{"compound": "Ag₂VAsO₆", "space_group": "P1̄", "system": "Pb_{Ag} center (3-fold site), 1 out of 8", "method": "PBEsol", "total magnetization of the cell [μ_B]": 1, "largest atomic spin magnetic moment [μ_B]": 0.216}
{"compound": "MnFe2Rh9", "space_group": "P4/mmm", "system": "neutral Rh vacancy (site 1 of 4), 48-atom cell", "method": "PBEsol", "remark": "not the ground state; doubtful", "total magnetization of the cell [μ_B]": 35.59}